Calculated properties

CsSiTe<sub>3</sub> [Cc], Bi-for-Te substitution (site 2 of 6), substitution level 1/24 | DFT-r2SCAN | total magnetization of the cell: 1 Bohr magnetons | largest on-site spin moment: 0.314 Bohr magnetons
ilmenite NiTiO<sub>3</sub> [R-3], Mo-for-Ti substitution, substitution level 1/8 | AM05 (remark: not the ground state; doubtful) | total magnetization of the cell: 14 Bohr magnetons | largest on-site spin moment: 1.486 Bohr magnetons
ordered Cd<sub>0.4</sub>Zn<sub>0.6</sub>O [Imm2], Ag-for-Cd substitution, substitution level 1/6 | DFT (LDA) | total magnetization of the cell: 0.996 Bohr magnetons | largest on-site spin moment: 0.280 Bohr magnetons
brownmillerite-type Ca<sub>2</sub>Al<sub>2</sub>O<sub>5</sub>, W-for-Al substitution (4-fold site), substitution level 1/8 | DFT-PBEsol | total magnetization of the cell: 1 Bohr magnetons
rock-salt CaO [Fm-3m], Sc substituting for Ca, 12.5% Sc | TASK (remark: doubtful) | total magnetization of the cell: 0.472 Bohr magnetons | largest on-site spin moment: 0.242 Bohr magnetons
wurtzite AlN [P63mc], Ru substituting for Al, 1 in 36 | DFT (LDA) | total magnetization of the cell: 1 Bohr magnetons | largest on-site spin moment: 0.555 Bohr magnetons
Nb<sub>2</sub>MoVS<sub>8</sub> [Pmm2], neutral S vacancy (next to 1 Mo and 2 Nb), 24 atoms per supercell | HISS | total magnetization of the cell: 5.986 Bohr magnetons | largest on-site spin moment: 1.604 Bohr magnetons
B2 PdAl, Co-for-Al substitution, substitution level 1/16 | DFT-r2SCAN (remark: doubtful) | total magnetization of the cell: 2.061 Bohr magnetons
ordered Hf<sub>0.5</sub>Zr<sub>0.5</sub>S<sub>0.25</sub>Se<sub>1.75</sub> [P3m1], neutral Se vacancy (site 5 of 7), 48 atoms per supercell | r2SCAN+D3(BJ) (remark: doubtful: the moment doesn't fit the electron count, so bands are partly filled on this k-mesh) | total magnetization of the cell: 1.172 Bohr magnetons | largest on-site spin moment: 0.136 Bohr magnetons
K<sub>2</sub>CuBr<sub>3</sub> [Pnma], Se-for-Br substitution (site 1 of 3), substitution level 1/24 | DFT-r2SCAN | total magnetization of the cell: 1 Bohr magnetons | largest on-site spin moment: 0.257 Bohr magnetons
cubic MgO<sub>2</sub>, Mn-for-Mg substitution, substitution level 1/16 | PBEsol+SOC | total magnetization of the cell: 4.999 Bohr magnetons | largest on-site spin moment: 4.395 Bohr magnetons | maximum absolute m<sub>orb</sub> over all atomic sites: 0.000 Bohr magnetons
ScZnCrO<sub>4</sub> [Imma], neutral Sc vacancy, 28 atoms per supercell | SOGGA (remark: doubtful) | total magnetization of the cell: 0.022 Bohr magnetons | largest on-site spin moment: 2.078 Bohr magnetons
Zr<sub>3</sub>SnO<sub>8</sub> [P-43m], Bi-for-Sn substitution, substitution level 1/4 | LMBJ | total magnetization of the cell: 1 Bohr magnetons | largest on-site spin moment: 0.175 Bohr magnetons
Zn3Ta2O8 [C2/c], Pd substituting for Ta, 1 in 4 | mBEEF | total magnetization of the cell: 1 Bohr magnetons | largest on-site spin moment: 0.450 Bohr magnetons
OsBr<sub>4</sub> [Cmmm], Fe-for-Os substitution, substitution level 1/6 | r2SCAN+rVV10 | total magnetization of the cell: 2.002 Bohr magnetons | largest on-site spin moment: 3.649 Bohr magnetons
Ba<sub>3</sub>NiO<sub>4</sub> [R-3c], Rb-for-Ba substitution, substitution level 1/12 | r2SCAN+rVV10 | total magnetization of the cell: 9 Bohr magnetons | largest on-site spin moment: 1.520 Bohr magnetons
Mn<sub>3</sub>Rh<sub>2</sub>Se<sub>8</sub> [C2/m], Fe-for-Mn substitution (site 1 of 2), substitution level 1/6 | DFT-r2SCAN (remark: not the ground state) | total magnetization of the cell: 21 Bohr magnetons | largest on-site spin moment: 4.452 Bohr magnetons
Al<sub>6</sub>C<sub>3</sub>N<sub>2</sub> [R-3m], Cu-for-Al substitution (next to 3 C), dopant: Cu, 4.17% | DFT (LDA) (remark: doubtful) | total magnetization of the cell: 0.000 Bohr magnetons | largest on-site spin moment: 0.000 Bohr magnetons
M'-YTaO4 [P2/c], Sr substituting for Y, 1 in 4 | N12 | total magnetization of the cell: 0.945 Bohr magnetons | largest on-site spin moment: 0.082 Bohr magnetons
Mg<sub>6</sub>PSe<sub>5</sub> [R3m], pair in the far arrangement | r2SCAN+rVV10 | total magnetization of the cell: 2 Bohr magnetons | largest on-site spin moment: 0.462 Bohr magnetons | binding energy E<sub>b</sub> of the defect pair (negative for attraction): -0.049 eV
K<sub>2</sub>Pb<sub>2</sub>O<sub>3</sub> [I2<sub>1</sub>3], Bi-for-Pb substitution, substitution level 1/8 | DFT-HSE06 (remark: doubtful) | total magnetization of the cell: 1 Bohr magnetons
KGdS<sub>2</sub> [R-3m], neutral Gd vacancy, 28 atoms per supercell | DD-r2SCANH | total magnetization of the cell: 39 Bohr magnetons | largest on-site spin moment: 7.033 Bohr magnetons
wurtzite BN, Cl-for-N substitution, dopant: Cl, 4.17% | DFT-r2SCAN (remark: doubtful: the cell's symmetry or starting geometry may have kept it from a lower structure) | total magnetization of the cell: 1.937 Bohr magnetons | largest on-site spin moment: 0.158 Bohr magnetons
AgGaP2Se6 [P-31c], Cd substituting for Ga, 1 in 4 | r2SCAN+D3(BJ) | total magnetization of the cell: 0.998 Bohr magnetons | largest on-site spin moment: 0.141 Bohr magnetons